{"formula": "face-centered cubic Ir", "case": "diffusion of iridium-site molybdenum via iridium vacancies, path: the lowest for long-range travel", "xc": "r²SCAN", "remark": "a rival form or path lies close; the same calculation in PBEsol missed its lab check", "activation volume for migration (positive when the barrier increases with pressure) [Å^3]": 3.3, "rate of change of the diffusion barrier with equibiaxial tensile strain in the (111) plane, lowest value over orientations [meV/%]": -116, "biaxial strain sensitivity of the activation energy for migration, (111) plane, tension positive, signed maximum over orientations [meV/%]": -114, "(∂Em/∂ε)_min over orientations, uniaxial stress along [100], tension positive [meV/%]": -167, "highest change in migration barrier per unit tensile strain over all orientations, uniaxial stress along [100] [meV/%]": 33}
{"formula": "diamond-cubic Ge", "sg": "Fd-3m", "case": "Pt migration by the interstitial mechanism, path: the lowest for long-range travel, charge 0", "xc": "GGA-PBEsol", "remark": "the same calculation in r2SCAN missed its lab check", "activation volume for migration (positive when the barrier increases with pressure) [Å^3]": -3.3, "rate of change of the diffusion barrier with equibiaxial tensile strain in the (001) plane, lowest value over orientations [meV/%]": 15, "biaxial strain sensitivity of the activation energy for migration, (001) plane, tension positive, signed maximum over orientations [meV/%]": 17, "(∂Em/∂ε)_min over orientations, uniaxial stress along [110], tension positive [meV/%]": -14, "highest change in migration barrier per unit tensile strain over all orientations, uniaxial stress along [110] [meV/%]": 31}
{"formula": "bcc Mo", "case": "diffusion of molybdenum-site zinc via molybdenum vacancies, path: the lowest for long-range travel", "xc": "r²SCAN", "remark": "the same calculation in PBEsol missed its lab check", "activation volume for migration (positive when the barrier increases with pressure) [Å^3]": 0.5, "rate of change of the diffusion barrier with equibiaxial tensile strain in the (110) plane, lowest value over orientations [meV/%]": -49, "biaxial strain sensitivity of the activation energy for migration, (110) plane, tension positive, signed maximum over orientations [meV/%]": 37, "(∂Em/∂ε)_min over orientations, uniaxial stress along [100], tension positive [meV/%]": -6, "highest change in migration barrier per unit tensile strain over all orientations, uniaxial stress along [100] [meV/%]": 0}
{"formula": "4H-SiC", "case": "migration of the germanium interstitial, path: the lowest for long-range travel within one plane, charge 0", "xc": "r²SCAN", "remark": "a rival form or path lies close; not checked against measurements", "activation volume for migration (positive when the barrier increases with pressure) [Å^3]": -3.8, "strain derivative of the migration barrier for biaxial strain in the (001) plane (tensile positive) [meV/%]": 150, "(∂Em/∂ε)_min over orientations, uniaxial stress along [100], tension positive [meV/%]": -58, "highest change in migration barrier per unit tensile strain over all orientations, uniaxial stress along [100] [meV/%]": 211}
{"formula": "B31 NiSi", "case": "diffusion of nickel-site tin via nickel vacancies, path: the lowest for long-range travel along one line", "xc": "RPBE", "remark": "a rival form or path lies close; not checked against measurements", "activation volume for migration (positive when the barrier increases with pressure) [Å^3]": 4.6, "strain derivative of the migration barrier for biaxial strain in the (001) plane (tensile positive) [meV/%]": -129, "strain coefficient of the migration energy under uniaxial tension along [100] [meV/%]": -75}
{"formula": "diamond (C)", "case": "migration of the fluorine interstitial, path: the lowest for long-range travel, charge +1", "xc": "HSE06", "remark": "a change of spin could lower the barrier; the same calculation in r2SCAN missed its lab check", "activation volume for migration (positive when the barrier increases with pressure) [Å^3]": 1.6, "rate of change of the diffusion barrier with equibiaxial tensile strain in the (001) plane, lowest value over orientations [meV/%]": -169, "biaxial strain sensitivity of the activation energy for migration, (001) plane, tension positive, signed maximum over orientations [meV/%]": 92, "(∂Em/∂ε)_min over orientations, uniaxial stress along [110], tension positive [meV/%]": -97, "highest change in migration barrier per unit tensile strain over all orientations, uniaxial stress along [110] [meV/%]": 188}
{"formula": "2H-AlN", "case": "diffusion of aluminum-site beryllium via aluminum vacancies, path: the lowest for long-range travel within one plane, charge -4", "xc": "HSE06", "remark": "the pair may not be bound; a rival form or path lies close; not checked against measurements", "activation volume for migration (positive when the barrier increases with pressure) [Å^3]": -0.2, "strain derivative of the migration barrier for biaxial strain in the (001) plane (tensile positive) [meV/%]": -8, "(∂Em/∂ε)_min over orientations, uniaxial stress along [100], tension positive [meV/%]": -67, "highest change in migration barrier per unit tensile strain over all orientations, uniaxial stress along [100] [meV/%]": 39}
{"formula": "wurtzite GaN", "sg": "P63mc", "case": "Be migration by the vacancy mechanism, path: the lowest for long-range travel within one plane, on Ga's site, paired with a vacancy of Ga, charge -4", "xc": "r²SCAN", "remark": "the pair may not be bound; a rival form or path lies close; not checked against measurements", "activation volume for migration (positive when the barrier increases with pressure) [Å^3]": 6.0, "strain derivative of the migration barrier for biaxial strain in the (001) plane (tensile positive) [meV/%]": -171, "(∂Em/∂ε)_min over orientations, uniaxial stress along [100], tension positive [meV/%]": -77, "highest change in migration barrier per unit tensile strain over all orientations, uniaxial stress along [100] [meV/%]": -48}
{"formula": "C-type Sc2O3", "case": "diffusion of scandium-site boron via scandium vacancies, path: the lowest for long-range travel, charge -3", "xc": "r²SCAN", "remark": "a rival form or path lies close; not checked against measurements", "activation volume for migration (positive when the barrier increases with pressure) [Å^3]": -0.8, "rate of change of the diffusion barrier with equibiaxial tensile strain in the (001) plane, lowest value over orientations [meV/%]": -131, "biaxial strain sensitivity of the activation energy for migration, (001) plane, tension positive, signed maximum over orientations [meV/%]": 216, "(∂Em/∂ε)_min over orientations, uniaxial stress along [110], tension positive [meV/%]": -65, "highest change in migration barrier per unit tensile strain over all orientations, uniaxial stress along [110] [meV/%]": 109}
{"formula": "fcc Ag", "case": "diffusion of silver-site gold via silver vacancies, path: the lowest for long-range travel", "xc": "RPBE", "remark": "a rival form or path lies close; the same calculation in PBEsol missed its lab check", "activation volume for migration (positive when the barrier increases with pressure) [Å^3]": 4.4, "rate of change of the diffusion barrier with equibiaxial tensile strain in the (111) plane, lowest value over orientations [meV/%]": -25, "biaxial strain sensitivity of the activation energy for migration, (111) plane, tension positive, signed maximum over orientations [meV/%]": -21, "(∂Em/∂ε)_min over orientations, uniaxial stress along [100], tension positive [meV/%]": -46, "highest change in migration barrier per unit tensile strain over all orientations, uniaxial stress along [100] [meV/%]": 18}
{"formula": "body-centered cubic Nb", "case": "diffusion of niobium-site rhenium via niobium vacancies, path: the lowest for long-range travel", "xc": "RPBE", "remark": "the same calculation in PBEsol missed its lab check", "activation volume for migration (positive when the barrier increases with pressure) [Å^3]": 0.7, "rate of change of the diffusion barrier with equibiaxial tensile strain in the (110) plane, lowest value over orientations [meV/%]": -34, "biaxial strain sensitivity of the activation energy for migration, (110) plane, tension positive, signed maximum over orientations [meV/%]": 27, "strain coefficient of the migration energy under uniaxial tension along [100] [meV/%]": -2}
{"formula": "cubic Ta", "sg": "Im-3m", "case": "diffusion of tantalum-site magnesium via tantalum vacancies, path: the lowest for long-range travel", "xc": "r²SCAN", "remark": "a rival form or path lies close; the same calculation in PBEsol missed its lab check", "activation volume for migration (positive when the barrier increases with pressure) [Å^3]": 0.4, "rate of change of the diffusion barrier with equibiaxial tensile strain in the (110) plane, lowest value over orientations [meV/%]": -58, "biaxial strain sensitivity of the activation energy for migration, (110) plane, tension positive, signed maximum over orientations [meV/%]": 53, "(∂Em/∂ε)_min over orientations, uniaxial stress along [100], tension positive [meV/%]": -3, "highest change in migration barrier per unit tensile strain over all orientations, uniaxial stress along [100] [meV/%]": 2}
{"formula": "monoclinic HfZrO4", "sg": "Pc", "case": "migration of the cobalt interstitial, an ordered alloy, path: the lowest for long-range travel along one line, charge +3", "xc": "r²SCAN", "remark": "a change of spin could lower the barrier; a rival form or path lies close; not checked against measurements", "activation volume for migration (positive when the barrier increases with pressure) [Å^3]": 0.1}
{"formula": "zinc-blende GaAs", "sg": "F-43m", "case": "migration of the phosphorus interstitial, path: the lowest for long-range travel, charge +1", "xc": "HSE06", "remark": "a rival form or path lies close; the same calculation in r2SCAN missed its lab check", "activation volume for migration (positive when the barrier increases with pressure) [Å^3]": -0.3, "rate of change of the diffusion barrier with equibiaxial tensile strain in the (001) plane, lowest value over orientations [meV/%]": -28, "biaxial strain sensitivity of the activation energy for migration, (001) plane, tension positive, signed maximum over orientations [meV/%]": 39, "(∂Em/∂ε)_min over orientations, uniaxial stress along [110], tension positive [meV/%]": -48, "highest change in migration barrier per unit tensile strain over all orientations, uniaxial stress along [110] [meV/%]": 40}
{"formula": "zinc-blende InP", "sg": "F-43m", "case": "migration of the germanium interstitial, path: the lowest for long-range travel, charge +2", "xc": "r²SCAN", "remark": "this method missed its lab check", "activation volume for migration (positive when the barrier increases with pressure) [Å^3]": 3.4, "strain derivative of the migration barrier for biaxial strain in the (001) plane (tensile positive) [meV/%]": -13, "(∂Em/∂ε)_min over orientations, uniaxial stress along [110], tension positive [meV/%]": -31, "highest change in migration barrier per unit tensile strain over all orientations, uniaxial stress along [110] [meV/%]": 18}
{"formula": "zinc-blende GaP", "sg": "F-43m", "case": "Na migration by the interstitial mechanism, path: the lowest for long-range travel, charge +1", "xc": "r²SCAN", "remark": "a rival form or path lies close; not checked against measurements", "activation volume for migration (positive when the barrier increases with pressure) [Å^3]": 5.0, "strain derivative of the migration barrier for biaxial strain in the (001) plane (tensile positive) [meV/%]": -32, "(∂Em/∂ε)_min over orientations, uniaxial stress along [110], tension positive [meV/%]": -50, "highest change in migration barrier per unit tensile strain over all orientations, uniaxial stress along [110] [meV/%]": 19}
{"formula": "hexagonal La2O3", "sg": "P-3m1", "case": "F migration by the vacancy mechanism, path: the lowest for long-range travel within one plane, on O's site, paired with a vacancy of O, charge +3", "xc": "HSE06", "remark": "the pair may not be bound; a rival form or path lies close; not checked against measurements", "activation volume for migration (positive when the barrier increases with pressure) [Å^3]": 3.8, "strain derivative of the migration barrier for biaxial strain in the (001) plane (tensile positive) [meV/%]": -44, "(∂Em/∂ε)_min over orientations, uniaxial stress along [100], tension positive [meV/%]": -18, "highest change in migration barrier per unit tensile strain over all orientations, uniaxial stress along [100] [meV/%]": 0}
{"formula": "c-In2O3", "case": "migration of the beryllium interstitial, path: the lowest for long-range travel, charge +2", "xc": "GGA-PBEsol", "remark": "a rival form or path lies close; not checked against measurements", "activation volume for migration (positive when the barrier increases with pressure) [Å^3]": -5.6, "rate of change of the diffusion barrier with equibiaxial tensile strain in the (001) plane, lowest value over orientations [meV/%]": -29, "biaxial strain sensitivity of the activation energy for migration, (001) plane, tension positive, signed maximum over orientations [meV/%]": 117, "(∂Em/∂ε)_min over orientations, uniaxial stress along [110], tension positive [meV/%]": -37, "highest change in migration barrier per unit tensile strain over all orientations, uniaxial stress along [110] [meV/%]": 115}
{"formula": "rhombohedral LaAlO3", "sg": "R-3c", "case": "H migration by the interstitial mechanism, path: the lowest for long-range travel within one plane, charge -1", "xc": "r²SCAN", "remark": "rough, as the host's stress is far from linear; a rival form or path lies close; not checked against measurements", "activation volume for migration (positive when the barrier increases with pressure) [Å^3]": 6.1, "strain derivative of the migration barrier for biaxial strain in the (001) plane (tensile positive) [meV/%]": -272, "(∂Em/∂ε)_min over orientations, uniaxial stress along [100], tension positive [meV/%]": -131, "highest change in migration barrier per unit tensile strain over all orientations, uniaxial stress along [100] [meV/%]": 50}
{"formula": "zinc-blende SiGe", "sg": "F-43m", "case": "Zn migration by the interstitial mechanism, an ordered alloy, path: the lowest for long-range travel, charge +2", "xc": "HSE06", "remark": "a rival form or path lies close; not checked against measurements", "activation volume for migration (positive when the barrier increases with pressure) [Å^3]": 3.7, "strain derivative of the migration barrier for biaxial strain in the (001) plane (tensile positive) [meV/%]": -26, "(∂Em/∂ε)_min over orientations, uniaxial stress along [110], tension positive [meV/%]": -19, "highest change in migration barrier per unit tensile strain over all orientations, uniaxial stress along [110] [meV/%]": -5}
{"formula": "m-ZrO2", "case": "migration of the boron interstitial, path: the lowest for long-range travel along one line, charge +3", "xc": "HSE06", "remark": "a rival form or path lies close; not checked against measurements", "activation volume for migration (positive when the barrier increases with pressure) [Å^3]": -5.7, "strain derivative of the migration barrier for biaxial strain in the (001) plane (tensile positive) [meV/%]": -114, "strain coefficient of the migration energy under uniaxial tension along [100] [meV/%]": 44}
{"formula": "beta-Ga2O3", "sg": "C2/m", "case": "Ni migration by the interstitial mechanism, path: the lowest for long-range travel along one line, charge +2", "xc": "GGA-PBEsol", "remark": "a rival form or path lies close; not checked against measurements", "activation volume for migration (positive when the barrier increases with pressure) [Å^3]": -3.9}
{"formula": "monoclinic HfO2", "case": "migration of the chromium interstitial, path: the lowest for long-range travel along one line, charge +3", "xc": "GGA-PBEsol", "remark": "a rival form or path lies close; not checked against measurements", "activation volume for migration (positive when the barrier increases with pressure) [Å^3]": 8.0}
{"formula": "wurtzite ZnO", "case": "diffusion of zinc-site lithium via zinc vacancies, path: the lowest for long-range travel within one plane, charge -3", "xc": "GGA-PBEsol", "remark": "the pair may not be bound; a rival form or path lies close; not checked against measurements", "activation volume for migration (positive when the barrier increases with pressure) [Å^3]": -4.5, "strain derivative of the migration barrier for biaxial strain in the (001) plane (tensile positive) [meV/%]": 61, "(∂Em/∂ε)_min over orientations, uniaxial stress along [100], tension positive [meV/%]": -18, "highest change in migration barrier per unit tensile strain over all orientations, uniaxial stress along [100] [meV/%]": 66}